| Formula | Symmetry | Method | ion-clamped dielectric constant from the HSE06 hybrid functional |
|---|---|---|---|
| BaZr₆O₁₃ | No. 2 | HSE06, on the structure from r2SCANh | 4.01 |
| Sb₂TeS₂ | No. 166 | HSE06, on the structure from r2SCAN+rVV10 | 19.28 |
| LuMoO4 | P-1 | HSE06, on the structure from r2SCAN+rVV10 | 5.02 |
| calcium-ferrite-type CaGa₂O₄ | - | HSE06, on the structure from r2SCAN | 3.80 |
| CsZnCl₃ | No. 12 | HSE06, on the structure from r2SCAN+rVV10 | 2.63 |
| GeSiO4 | I-4 | HSE06, on the structure from r2SCAN | 2.31 |
| Sc₂(SeO₃)₂(SeO₄) | No. 14 | HSE06, on the structure from r2SCANh | 3.07 |
| ilmenite-type magnesium metagermanate | No. 148 | HSE06, on the structure from r2SCAN | 3.30 |